1. Cu2IrY2 (C2/m): r2SCAN meta-GGA ħω_p 3.16 eV, Fermi-surface rms average of vF 3.92 ×10⁵ m/s, ρ0 × λ 20.4 ×10⁻¹⁶ Ω m², lowest plasma frequency ωp 2.58 eV, highest plasma frequency ωp in any direction 3.77 eV, ρ0λ along the best axis 14.1 ×10⁻¹⁶ Ω m²
2. LaHfPt2Al (I-4m2): r2SCAN meta-GGA nearest-neighbour Hf–Pt distance 2.65 Å, nearest-neighbour Pt–Al distance 2.65 Å, nearest-neighbour La–Pt distance 3.30 Å
3. Pt8MgSr3 (R3m): r2SCAN meta-GGA DOS at the Fermi level (SOC included) 0.58 per eV per atom
4. Mn3ZnGa2 (P4/mmm): r2SCAN meta-GGA mean Bader charge on manganese atoms 0.34 e, mean Bader charge on zinc atoms -0.32 e, mean Bader charge on gallium atoms -0.35 e
5. Sr2Ag3AlSn4 (P-4m2): r2SCAN meta-GGA calculated band gap 0.00 eV
6. NiY2As (Amm2): r2SCAN meta-GGA average interband ε₂ between 800 and 2500 nm 17
7. GaIn2Pd8 (Immm): r2SCAN meta-GGA electronic DOS at the Fermi energy 0.29 per eV per atom
8. MgBa2S2Br2 (I4/mmm): HSE06 hybrid DFT calculated minimum direct band gap 3.83 eV, calculated band gap including spin-orbit coupling 3.41 eV
9. Li3Ni2RuO6 (C2/m): r2SCAN+U shifted to the HSE06 gap refractive index at 589 nm normal to the ab plane 2.42, n (E ∥ b, λ = 589 nm) 3.25, refractive index na at 589 nm 3.41
10. KLi3Fe(C2O4)3 (C2/c): r2SCAN+U shifted to the HSE06 gap long-wavelength refractive index 1.60, optical permittivity ε_opt 2.54, n(589 nm) 1.62, long-wavelength refractive-index anisotropy 0.124, birefringence at a wavelength of 589 nm 0.140, constringence 32
11. SnIn6Ag (P-1): r2SCAN meta-GGA volume-normalised absorption cross-section of a small spherical particle in water over 400–700 nm 8.5 μm²/μm³, volume-normalised absorption cross-section of a small spherical particle in water over 700–1350 nm 1.7 μm²/μm³
12. TmNaS2 (R-3m): GW (G0W0 from r2SCAN) (remark: 4f levels left out) calculated band gap 4.11 eV